First-principles data

At the HISS level, an Ir_Ga center in cubic GaP (spin magnetic moments of 1 and 0 μB in charge states +1 and 0, respectively) (remark: the spin is unsure; a lower electronic state was found; other motions may carry the capture; such barriers missed their lab check, and real ones can be far lower) shows a Marcus capture barrier (electron capture at charge +1) of 2.13 eV.
At the PBE0-D3(BJ)//ωB97X-D3(BJ) level, the gas-phase reaction MoCp2 + Si(OH)2(OSiH3)2 → MoH(OSi(OH)(OSiH3)2)Cp2 (second reactant: a molecular model of a geminal silanol; surface modeled: silica) (remark: not checked against measurements) shows a reaction enthalpy at 298 K of -120.2 kJ/mol.
At the HSE06 on r2SCAN geometries level, an extra Rh atom in ordinary-density amorphous SiO2 built by bond switching (charge state +1, averaged over cells) (remark: not checked against measurements; the glass is a bond-switching model) shows a barrier to migrate 10 Å from its lowest site of 0.59 eV.
At the r2SCAN+rVV10//rev-vdW-DF2 level, the Si3H8* → SiH3SiHSiH3* + H* step on a RhSi(011) surface (MnP type, b < a < c) terminated by Si and precovered with 12.6 Si atoms per nm² (A = 1.58 nm²) (remark: not checked against measurements; the search may have missed a lower arrangement of the layer) shows a reaction energy (each species adsorbed separately) of -1.05 eV.
At the rev-vdW-DF2 level, 6-atom Mg cluster on CH3-covered Si(111) with full coverage of one CH3 on each top-layer Si atom (most stable configuration found, no reaction with the surface) (remark: the same calculation in r2SCAN+rVV10 missed its lab check; a larger cell may hold a lower, longer shape; the heaped form may be barely stable, or a saddle) shows a binding energy per atom against isolated adatoms (positive if bound) of 0.25 eV, an energy to detach one atom as an isolated adatom of 0.33 eV, an energy per atom relative to the bulk metal of 1.00 eV, a binding energy per atom against free atoms (positive if bound) of 0.37 eV, an energy to split into adsorbed clusters of 4 and 2 atoms of 0.53 eV and an energy to split into adsorbed clusters of 3 and 3 atoms of 0.81 eV.
According to ωB97X-D3(BJ), the gas-phase protolysis RhCl(PF3)2 + H2O2 → Rh(OOH)(PF3)2 + HCl has a reaction entropy at 298 K and 1 bar of -26.9 J/(mol K) and a zero-point contribution to the reaction enthalpy of -8.0 kJ/mol.
According to RPBE on r2SCAN geometries, Y migration by the vacancy mechanism in Al3Sc in Pm-3m (starting from Y on Al's site and a vacancy of Al, whose lowest pair has Y moved to Sc's site, rich limits set by the pure elements or spontaneous vacancies, ignoring other compounds) (remark: the same calculation in r2SCAN missed its lab check; diffusion in real samples may be far faster) has an activation energy of diffusion with equilibrium vacancies (Al-rich) of 2.19 eV and an activation energy of diffusion with equilibrium vacancies (Sc-rich) of 1.61 eV.
According to HSE06 ΔSCF on r2SCAN+rVV10 geometries, a C atom (in C2H5Ga; bonded to 3 H and C) of the adsorbed product of the step O-H* + O-GaEt2* → (O)2GaEt* + C2H6 (earlier: GaEt3 binds at O-H and loses Et as C2H6) on amorphous InGaZnO4 with 6.9 OH per nm² (coverage 0.86 per nm²) (remark: its lab check passed, but had no case like this; one small patch, and a learned potential made the glass; the surface is metastable, as it has a lower form; the product may have lower forms) has a core-level C 1s binding energy (from the vacuum level of the adsorbate-free surface, calibrated to one measured line) of 289.33 eV.
At the rev-vdW-DF2 level, Al–Me-amd bond scission in Al(Me-amd)(C2H5)* to Al(C2H5)* + Me-amd* on the Al/Ru-terminated RuAl(110) slab (Me-amd: N,N'-dimethylacetamidinate) shows a Al-N distance in the transition state (breaking bond) of 2.51 Å, a magnitude of the transition state's imaginary frequency (rigid slab) of 85 cm-1, a net Bader charge on the adsorbate in the transition state of -0.21 e and a zero-point correction to the forward barrier of 0.01 eV.
According to rev-vdW-DF2, SiH2Cl adsorbed on Si-terminated tetragonal WSi2(112) precovered with 12.1 F per nm² (1.24 nm² cell) (remark: this method missed its lab check on clean surfaces; the surface itself rearranges; the layer rearranges into a higher form than its reference, and a lower one may exist; the layer has a lower arrangement that the search missed; the search may have missed a lower arrangement of the layer; may include a further rebuilding of the surface) has a formation energy (against SiH4(g), HCl(g) and H2(g)) of -1.10 eV and a change in adsorption energy from the clean surface (positive if weaker) of 0.60 eV.
According to LAK on r2SCAN geometries, an O atom (bonded to 4 Zn; 3.58 Å from the defect) at interstitial H (charge +1; as a hydroxyl; nearest metals Zn at 2.5 Å, Zn at 2.5 Å, Ga at 2.7 Å, Zn at 2.9 Å and Zn at 3.3 Å) in amorphous oxide of Ga and Zn in the atomic ratio 1:5 (remark: such values missed their lab check; a learned potential made the glass) has a quadrupole coupling C_Q of ¹⁷O of 2.54 MHz.
At the HSE06-D3(BJ)//r2SCAN+rVV10 level, the etch step (*N)GeF3 + HF(g) → *NH + GeF4(g) (HF breaking the last Ge-N back bond; once the site has reacted with 2 HF; Ge in place of the reacting Si atom; the site also has a dative bond to *NH; the site also has a dative bond to *NH2) on β-Si3N4(0001) slab capped with 6.0 NH2/nm² and 6.0 NH/nm² (in-plane cell area of 1.50 nm²) (remark: r2SCAN+rVV10 missed its lab check on barriers; a higher saddle may lie on the way; other bonds change too; the by-product is still bonded; the reference surface relaxed to a lower form) shows a reverse barrier (from the adsorbed products) of 1.87 eV.
According to PBEsol on HSE06 geometries, Al on Zr's site next to Si on Zr's site in monoclinic ZrO2 in P21/c (charge 0, spin 1/2, about C1 symmetry, nucleus: O with 4 Zr at 2.14 to 2.36 Å, 2.51 Å from the atom with the most spin) (remark: a lower, rearranged state exists) has an isotropic ¹⁷O hyperfine coupling a of -11.3 MHz, an axial ¹⁷O hyperfine coupling b (A∥ = a + 2b) of -8.05 MHz, a quadrupole coupling eQVzz/h of ¹⁷O of -0.89 MHz and a net spin on the atom (in its Voronoi cell) of 0.050 electrons.
At the HISS level, interstitial hydrogen in amorphous indium gallium tin oxide (In:Ga:Sn = 1:1:1) (averaged over sites) (remark: a learned potential made the glass; not checked against measurements; in r2SCAN it would probably ionise first at some sites; a larger cell would probably lower r2SCAN's barrier at some sites) shows a lowest single-hop barrier (charge -1, from H on metal to a hydroxyl) of 1.28 eV.
According to RPBE, cubic niobium nitride NbN in Fm-3m, No. 225 (stretched equally in all directions within (100), thickness unconstrained) (remark: not checked against measurements; in r2SCAN the structure is unstable, or nearly so, even before it's strained; earlier instabilities weren't tested) has an ideal biaxial strength (first peak of the true stress) of 34.2 GPa and an engineering biaxial strain at the peak stress of 14 %.
At the RPBE//r2SCAN+rVV10 level, the etch step (*AsF)(*F)2InF → the surface without it + InF3(g) (InF3 leaving; once the site has reacted with 3 F2) on (110)-oriented InAs with a clean surface (cell area 1.57 nm²) (remark: not checked against measurements) shows a reaction energy (to the separated products) of 0.88 eV and a desorption energy of the gaseous product of 0.89 eV.
According to rev-vdW-DF2, an ordered monolayer of the thiol C6H6S (R-SH → RS* + ½ H2, R = phenyl) on bare tetragonal W2N(001), of the β-Mo2N type (3.64 molecules per nm², 2 per cell) (remark: this kind of calculation missed its lab check; a ring has leant over, and binds through its carbons) has a monolayer thickness (from the uncoated surface's top atom to the molecules', not counting H) of 4.3 Å.
According to r2SCAN on HSE06 geometries, a Pd_Ti center in tetragonal SrTiO3 (charge -1, spin 1/2, about C1 symmetry, nucleus: O with 1 Ti at 1.94 Å, 1 Pd at 1.99 Å and 4 Sr at 2.62 to 2.89 Å, 1.99 Å from the atom with the most spin) (remark: some of the distortion may be the host's own; in a test radical the isotropic part was over 25% off the all-electron value) has an isotropic ¹⁷O hyperfine coupling a of -16.6 MHz and an axial ¹⁷O hyperfine coupling b (A∥ = a + 2b) of -2.18 MHz.
According to ωB97M-V//ωB97X-D3(BJ), the gas-phase dissociation S(NMe2)2⁻ (in loosely held pieces) → S(NMe2)⁻ + NMe2 (remark: not checked against measurements; the ion is at best metastable) has a dissociation energy at 0 K of 0.46 eV.
At the rev-vdW-DF2 level, outward diffusion of H at the Ru(0001) surface (the most weakly bound atom of an adsorbed layer of 15.7 H atoms/nm² (9 per cell), with the others left on the surface, from its most stable site 2.15 to 4.3 Å deep to that up to 2.15 Å deep) (remark: not checked against measurements; not the effective barrier, as the route passes a lower minimum that would trap the atom) shows an energy of the saddle point relative to the starting site (without zero-point energy) of 0.67 eV.
According to r²SCAN, interstitial H near the interface of orthorhombic Hf0.5Zr0.5O2(100) on amorphous Al2O3 (6.5 Å into the orthorhombic Hf0.5Zr0.5O2 from interface 1, bonded to 1 O at charge +1, bonded to 1 Hf + 1 Zr at charge -1) (remark: one site in one model; a metastable level in HSE06; the H stays a proton, with its electrons on the stack's own atoms; its depth differs with its charge; the same calculation in HSE06 missed its lab check) has a transition level above valence band of orthorhombic Hf0.5Zr0.5O2 (0/-1) of 1.94 eV.
At the RPBE on rescaled r2SCAN geometries level, helium trapped by the iridium vacancy in orthorhombic iridium silicide IrSi in Pnma, No. 62 (remark: not checked against measurements) shows a log10 of the vacancies per host atom needed to trap half of the He (100 °C) of -25.8, a log10 of the vacancies per host atom needed to trap half of the He (400 °C) of -14.6 and a log10 of the vacancies per host atom needed to trap half of the He (800 °C) of -9.5.
According to DD-RSH-CAM, a Ta_Zn center in orthorhombic ordered Mg0.5Zn0.5O in Pmc21, No. 26 (ordered phase of the alloy) (remark: a lower state may be missing) has an emission width at 300 K (hole capture at charge +2) of 0.54 eV.
According to r2SCAN+rVV10, the reaction La-O + NH3 → La-NH2 + H-O of one molecule with one La-O bond in La2O3 with an amorphous structure (at one 3.6 Å bond picked for a low transition state and for a low product, with the attacked La bonded to 6 O, and the leaving O to 4 La at angles of 75°, 89°, 133° and 148° to the bond) (remark: a learned potential made the glass; the molecule falls apart with no barrier; the attacked bond doesn't fully break) has a calculated gap of the cell at Γ (in the product) of 3.74 eV.
According to rev-vdW-DF2, a single Si adatom on bare InP(110) (remark: the same calculation in r2SCAN+rVV10 missed its lab check on barriers; a lower route may have been missed; the adatom is metastable, as it's lower once it enters or rearranges the surface) has a hopping diffusion barrier in the easiest direction of 0.445 eV and a hopping diffusion barrier in the second easiest direction of 0.628 eV.
At the HSE level, a Co_Ti center in anatase TiO2 (charge -1, spin 2, about Cs symmetry, nucleus: O with 2 Ti at 1.87 to 1.94 Å and 1 Co at 2.02 Å, 2.02 Å from the atom with the most spin) shows a net p spin on the atom (in its PAW sphere) of 0.069 electrons.
At the r²SCAN level, NiAl in Pm-3m (in shear on (110) along [1-10], other stresses relaxed) shows a strain normal to the plane (at 42% shear strain) of 5.8 % and a strain normal to the plane (at 45.5% shear strain) of 7.1 %.
At the harmonic transition-state theory on optB88-vdW//rev-vdW-DF2 level, RhCl(CO)<sub>2</sub>* → RhCl(CO)* + CO* on Rh(211) precovered with 5.6 Cl atoms/nm² (surface cell area 1.07 nm²) (remark: the same calculation in rev-vdW-DF2 missed its lab check on clean surfaces' barriers; the layer rearranges into a higher form than its reference, and a lower one may exist; any barrier to entering the layer is left out; may be too fast, as any rise to the separated fragments isn't counted) shows a log10 of the reaction probability per collision from the gas (300 °C, if the layer doesn't block it) of 0.0.
At the LC-ωPBE-D3(BJ)/SMD//B3LYP-D4 level, the breaking of the Hf-O bond in a cluster model of HfO2, Hf(OH)3-OHf(OH)3, on reaction with F⁻ in the aqueous phase (3 additional explicit waters, etchant concentration 1 mol/L, via initial coordination of the entering group to the metal) (remark: this method missed its lab check; the metal has fewer neighbors than in many solids, so may react far more easily than its film; the metal may hold too few waters; ωB97M-V's barriers on metals are below measured ones; forms with a further bridge, which can be much lower, were left out) shows a Gibbs energy barrier at 25 °C (largest rise from the reactants or any minimum reached first) of 59.5 kJ/mol and a log10 of the Eyring rate per bond in s⁻¹ (25 °C, 1 mol/L of etchant) of 2.4.
According to PBEsol on r2SCAN geometries, interstitial Ta diffusion in hexagonal molybdenum carbide MoC in P-6m2, No. 187 (remark: not checked against measurements; a lower path may be missing) has a migration barrier (within the (001) plane) of 4.34 eV, a upper bound on the migration barrier (in all three dimensions) of 4.44 eV, a solution energy at the highest saddle (against bulk Ta) of 12.63 eV and a migration barrier as a true interstitial, never resting on a host atom's site of 3.91 eV.
At the one-shot HSE06 on r2SCAN+rVV10 orbitals and geometries level, the 6-cation-layer unsupported (101) slab of anatase TiO2 (space group I41/amd) (2×1, no adsorbates, 1 Be_Ti + 1 V_O / 39 Å², dopants in the outermost cation layer) (remark: not checked against measurements) shows a solution energy (taking up wurtzite BeO and giving off rutile TiO2) of 1.381 eV per Be.
According to ωB97X-D3(BJ), the gas-phase protolysis Ru(CH3)Cp(CO)2 + HCOOH → Ru(HCOO)Cp(CO)2 + CH4 has a Ru-C distance (reacting bond in the first reactant) of 2.12 Å, a Ru-C Mayer bond order (reacting bond in the first reactant) of 0.94, a Hirshfeld charge on the Ru in the first reactant of 0.33 e, a H-O distance (reacting bond in the second reactant) of 0.97 Å and a H-O Mayer bond order (reacting bond in the second reactant) of 0.95.